[optB86b-vdW on r2SCAN geometries] Ta2C (tantalum carbide) (space group P-3m1, trigonal), Mg in solid solution, Δμ_i ≤ 0 and vacancy E_f ≥ 0 as the only bounds on the rich limits, no limits from other compounds (remark: the same calculation in r2SCAN missed its lab check): activation energy for Ta-vacancy-mediated diffusion at equilibrium under Ta-rich conditions, referenced to the most stable site = 8.27 eV, equilibrium E_a for Ta-vacancy-assisted diffusion from the ground-state site, C-rich = 7.27 eV
[RPBE on r2SCAN geometries] TaN (space group P-62m), dissolved Zn, rich limits set by the pure elements or spontaneous vacancies, ignoring other compounds (remark: the same calculation in r2SCAN missed its lab check; may not be converged with the cell's size; this route is in doubt): activation energy for Ta-vacancy-mediated diffusion at equilibrium under Ta-rich conditions, referenced to the most stable site = 5.98 eV, equilibrium E_a for Ta-vacancy-assisted diffusion from the ground-state site, N-rich = 4.02 eV